Crystal, Symmetry, Case, Method, Result
YReRu2Si2, Cmmm, -2% uniaxial strain along [100], SevenNet-0 (machine-learned potential), "energy relative to the unstrained cell 2.720 meV/atom; uniaxial stress, positive in tension -2.694 GPa"
GaSBr, "Pmmn, #59", uniaxially strained by -1.2% along [010], LDA, "energy relative to the unstrained cell 0.683 meV/atom; uniaxial stress, positive in tension -0.856 GPa"
barium scandium niobium oxide (Ba₂ScNbO₆), "P4/mmm, #123", (001) in-plane biaxial strain of -2%, PET-OMat-S (machine-learned potential), "energy relative to the unstrained cell 11.64 meV/atom; mean in-plane stress, positive in tension -6.672 GPa"
ordered GaTe₀.₅S₀.₅, "Ima2, #46", (001) in-plane biaxial strain of -1.5%, PBE, "energy relative to the unstrained cell 1.588 meV/atom; mean in-plane stress, positive in tension -0.626 GPa"
scheelite SrWO₄, -, "under biaxial strain of -4.5% in the (001) plane, other dimensions fixed", PET-OMAD-S (machine-learned potential), "energy relative to the unstrained cell 38.85 meV/atom; mean in-plane stress, positive in tension -10.90 GPa"
BaAlGeH, "P3m1, #156", uniaxially strained by -1.5% along [0001], PBEsol, "energy relative to the unstrained cell 0.855 meV/atom; uniaxial stress, positive in tension -0.812 GPa"
TaInPCl, -, "sheet, biaxial strain ε_∥ = +1.5%", LDA, "energy relative to the unstrained cell 4.385 meV/atom; mean in-plane stress, positive in tension 2.347 N/m"
SrCaFe2O6, P4/mmm, -1.5% biaxial strain in the (100) plane, SevenNet-l3i5 (machine-learned potential), "energy relative to the unstrained cell 3.512 meV/atom; mean in-plane stress, positive in tension -3.289 GPa"
In3GaN3As, P3m1, +1% biaxial strain in the (11-20) plane, PBE, "energy relative to the unstrained cell 0.959 meV/atom; mean in-plane stress, positive in tension 1.283 GPa"
ordered Si₀.₅Ge₀.₅, "R3m, #160", (0001) in-plane biaxial strain of +2.4%, PBEsol, "energy relative to the unstrained cell 14.04 meV/atom; mean in-plane stress, positive in tension 4.214 GPa"
BaO₆BrCl, "Cc, #9", (010) in-plane biaxial strain of +2.4%, PBEsol, "energy relative to the unstrained cell 2.461 meV/atom; mean in-plane stress, positive in tension 1.030 GPa"
ordered Cd₀.₅Hg₀.₅S₀.₅Te₀.₅, "P3m1, #156", uniaxially strained by -0.5% along [0001], Stillinger-Weber (force field), "energy relative to the unstrained cell 0.153 meV/atom; uniaxial stress, positive in tension -0.329 GPa"